Task: estimate the HSE06 hybrid DFT result for cadmium incorporated on the aluminum sublattice (site 1 of 5) in ordered W0.5Mo0.5Al5 (space group P312) (1 in 30).
Answer: average DOS within approximately ±0.4 eV of the Fermi level 0.147 states/eV per atom

Task: estimate the GGA-PBEsol result for tin incorporated on the aluminum sublattice (next to 6 Al and 6 Cu) in Ni3Cu3Al2 (space group P3m1) (25% Sn).
Answer: average DOS within approximately ±0.4 eV of the Fermi level 0.817 states/eV per atom, spin polarization around the Fermi energy -37.39 %, total spin magnetic moment of the cell 2.613 μ_B and highest spin moment of any atom 0.620 μ_B

Task: estimate the vdW-DF-C09 result for tungsten incorporated on the vanadium sublattice (site 1 of 2) in VSb2Se4 (space group P-1) (1 in 4) (remark: doubtful: the run may have ended in a false, metastable or unconverged electronic or spin state).
Answer: average DOS within approximately ±0.4 eV of the Fermi level 0.610 states/eV per atom, spin polarization around the Fermi energy 44.10 % and total spin magnetic moment of the cell 8.528 μ_B

Q: What does r2SCAN meta-GGA give for W3Au (space group Pm-3n)?
A: The average DOS within approximately ±0.4 eV of the Fermi level is 0.662 states/eV per atom.

Task: estimate the rSCAN result for corundum-type Ti2O3 (space group R-3c).
Answer: average DOS within approximately ±0.4 eV of the Fermi level 0.553 states/eV per atom

Task: estimate the r2SCAN meta-GGA result for a neutral boron interstitial defect in Al5Ge (space group Cmmm) (36-atom cell).
Answer: average DOS within approximately ±0.4 eV of the Fermi level 0.362 states/eV per atom

Task: estimate the BEEF-vdW result for gallium incorporated on the indium sublattice in LaNi2In (space group Pmma) (1 in 8).
Answer: average DOS within approximately ±0.4 eV of the Fermi level 0.678 states/eV per atom

Q: What does r2SCAN+SOC give for Ta3W2Mo (space group Cmmm)?
A: The average DOS within approximately ±0.4 eV of the Fermi level is 0.737 states/eV per atom.